Simulation summary

Pt3NiCo4 [Cm]
functional: r²SCAN
density of states within about 0.2 eV of the Fermi level: 0.705 states/eV per atom
spin polarisation near the Fermi level: -63.07 %
largest spin moment on one atom: 2.080 μB